Simulation summary

rVV10 gives a sheet of MnSnSe4 in P2/m (1 layer) a cleaving energy of 0.38 J/m2. DFT (r2SCAN) gives a 2D sheet of titanium manganese sulfide (TiMnS$_4$) in P2/m (2-layer slab) a maximum site-projected spin moment of 3.044 μ_B. BEEF-vdW predicts that a (100) surface slab of intermetallic Fe$_2$Pt$_2$Ni$_5$ (around 12 Å in thickness, indices relative to the ordered structure's axes) has a DOS within ~0.2 eV of E$_F$ of 1.097 states/eV per atom, a degree of spin polarisation around E$_F$ of -71.42 % and a maximum site-projected spin moment of 2.794 μ_B. r²SCAN+rVV10 predicts that the (10$\bar{1}$0) surface plane of calcium iridium aluminum silicide (Ca$_3$IrAl$_3$Si$_2$) in P$\bar{6}$2m (slab thickness = 5.9 Å) has a surface energy σ of 1.37 J/m2. DFT-PBEsol gives the intermetallic La$_6$ZnBi$_2$(10$\bar{1}$0) surface in P$\bar{6}$2m (slab thickness = 7.5 Å) a DOS within ~0.2 eV of E$_F$ of 1.698 states/eV per atom. PET-OMAD-S (machine-learned potential) predicts that the (11-20) surface of KNaCd2Sb2 in P-3m1 (9.6 Å film) has a surface energy σ of 0.30 J/m2. LAK gives Mn2Ir2Ni5 in C2/m a magnetic moment of 1.45 μB/atom. MACE-MPA-0 (machine-learned potential) gives K$_2$Hf$_2$BrCl$_5$ in Amm2 a volume per atom of 28.7 A^3/atom. SOGGA gives the (11$\bar{2}$0) surface plane of lanthanum hafnium germanide (LaHfGe$_3$) in P6$_3$/mmc (slab thickness = 12.8 Å) a DOS within ~0.2 eV of E$_F$ of 0.349 states/eV per atom. hybrid DFT (HSE06) predicts that the (1 1 0) surface plane of sodium lithium cobalt hydride (Na$_2$LiCoH$_6$) in Fm$\bar{3}$m (slab thickness = 4.9 Å) has an E$_{vac}$ − E$_{CBM}$ of 1.68 eV. DFT (r2SCAN) predicts that a neutral Ta vacancy (site 2 of 2) in ZrTa3C4 in Pmmm (32-atom cell) has a mean radial shift ⟨Δr⟩ of the defect's first neighbours (negative if inward) of 0.051 Å and a maximum host-atom displacement Δr$_{max}$ of 0.057 Å. DFT (r2SCAN) gives Fe replacing Rh (11-fold site) in zirconium rhodium silicide (ZrRh$_5$Si) in P4/mmm (1-in-20 replacement) a cell parameter a of 3.952 Å, a cell length c of 6.685 Å, a mean distance between the dopant and its 2 nearest neighbours of 2.469 Å and a volume change per atom of -0.013 %. hybrid DFT (HSE06) gives Pt replacing Zn in wurtzite ZnO in P6$_3$mc (1-in-18 replacement) (remark: doubtful: it includes the strain energy of another functional's geometry) a substitutional energy of 5.27 eV. AM05 gives VNbCSn in P$\bar{3}$m1 a DOS within ~0.4 eV of E$_F$ of 0.642 states/eV per atom. DFT-PBEsol gives P replacing O (site 1 of 5) in monoclinic InVO$_4$ in C2/m (1-in-32 replacement) a total magnetization of the cell of 1 μ_B and a maximum site-projected spin moment of 0.315 μ_B. hybrid DFT (HSE06) gives copper zinc aluminum selenide (Cu$_2$ZnAlSe$_4$) in I$\bar{4}$2m a DOS within ~0.4 eV of E$_F$ of 0.415 states/eV per atom. TM gives Ag replacing In in intermetallic ZnIn$_2$ in Fm$\bar{3}$m (1-in-16 replacement) (remark: doubtful: it includes the strain energy of another functional's geometry) a substitutional energy of 0.21 eV. DFT (LDA) predicts that Ag replacing Sr in orthorhombic SrSnO$_3$ in Pnma (1-in-8 replacement) has a total magnetization of the cell of 1.001 μ_B and a maximum site-projected spin moment of 0.334 μ_B. r²SCAN+rVV10 predicts that intermetallic V$_2$CrMn in P4/mmm has a DOS within ~0.4 eV of E$_F$ of 0.602 states/eV per atom. PET-OMat-S (machine-learned potential) gives a neutral vacancy on the Mn sublattice (site 4 of 4) in intermetallic TiTa$_3$Mn$_8$ in P3m1 (36-atom supercell, referenced to the pure elements) a formation energy of 2.22 eV. BLYP gives the intermetallic Nb$_2$VMo(1 1 0) surface in Fm$\bar{3}$m (slab thickness = 4.5 Å) (remark: doubtful: it includes the strain energy of another functional's geometry) a surface energy σ of 1.94 J/m2. DFT (r2SCAN) predicts that the (110) surface of Ta3MoN4 in P2/m (7.5 Å film) has a DOS within ~0.2 eV of E$_F$ of 0.461 states/eV per atom. PET-OMat-S+D3(BJ) (machine-learned potential) predicts that copper silver zinc bromide (CuAgZnBr$_4$) in P222 has a volume per atom of 26.9 A^3/atom. hybrid DFT (HSE06) predicts that a neutral Al vacancy (next to 8 Al, 2 Mo and 2 Ti) in TiWMoAl9 in Fmm2 (36-atom cell, from the pure elements) (remark: doubtful: it includes the strain energy of another functional's geometry) has a formation energy of 1.29 eV.